Calculated properties

Within DFT (PBEsol), V migration by the interstitial mechanism in 4H-SiC (space group P63mc) (path: the lowest for long-range travel within one plane, charge +2) (remark: not checked against measurements) is found to have an E_mig of 3.32 eV and a pressure derivative of the migration barrier, dE_m/dP of 5.0 Å³. Within RPBE//rev-vdW-DF2, the reaction (Cp)* + O* → cyclo[CCHCHCHCH]* + OH* on Rh(111) (remark: not checked against measurements) is found to have an energy of reaction with all species adsorbed separately of 1.04 eV. Within harmonic transition-state theory on optB88-vdW//rev-vdW-DF2, Al–Cl bond cleavage (Al(N(CH3)2)2Cl* → Al(N(CH3)2)2* + Cl*) on the Al/Rh termination of RhAl(110) (remark: the same calculation in rev-vdW-DF2 missed its lab check on barriers) is found to have a lg(k_fwd/s⁻¹) at 200 °C of 7.8, a lg(k_fwd/s⁻¹) at 300 °C of 8.9, a lg(k_fwd/s⁻¹) at 400 °C of 9.6, a log10 of the reverse rate constant in s⁻¹ at 300 °C, per site at unit coverages of 10.9 and a log10 of the reactive sticking coefficient at 300 °C of 0.0. Within RPBE//rev-vdW-DF2, the reaction SiH4* → SiH3* + H* on Ni-terminated δ-Ni2Si(100) (axes b < a < c) (remark: not checked against measurements) is found to have an energy of reaction with all species adsorbed separately of -0.38 eV. Within HSE06 hybrid DFT, a C atom (bonded to 1 H at 1.11 Å and 3 Si at 1.82 to 1.86 Å; bonded to the added H; 1.4 Å into the 4H-SiC from the interface at the Si face (0001) of 4H-SiC) at a regular C-C bond with added H (charge 0; spin moment 1 μB; 1.0 Å into the 4H-SiC from the interface at the Si face (0001) of 4H-SiC) in a stack of SiO2 on the polar faces of 4H-SiC (model 4) (remark: one small model of the interface; the passivant doesn't stay bonded at the defect; the named bond stays whole, and another breaks) is found to have an IAO partial charge on C in the ground state of -1.05 e. *SiClI → *SiCl + *I on TaSi2(10-12) (Si-terminated) was studied in rev-vdW-DF2 (remark: this method missed its lab check), where its forward barrier Ea,fwd, referenced to the adsorbed reactant equals 0.04 eV. Within B3LYP-D4/C-PCM, the third transition state in the aqueous cleavage of the Si-O bond of Si(OH)2F-OH by HF2⁻ (3 further explicit waters, etchant at 1 mol/L, associative path; at this point: Si-O breaks) is found to have a Si–O(leaving group) distance of 2.203 Å and a magnitude of the unstable-mode frequency of 146 1/cm. the gas-phase ligand exchange ZnCl2 + BH3 → ZnHCl + BH2Cl was studied in ωB97X-D3(BJ), where its length of the first reactant's zinc–chlorine bond undergoing reaction equals 2.08 Å, its Zn-Cl Mayer BO (reacting bond, reactant 1) equals 1.10, its Zn Hirshfeld charge (first reactant) equals 0.56 e, its d(B–H) of the reacting bond in the second reactant equals 1.20 Å, its MBO of the reacting B–H bond in reactant 2 equals 0.98 and its net atomic charge of B in the second reactant from Hirshfeld analysis equals 0.18 e.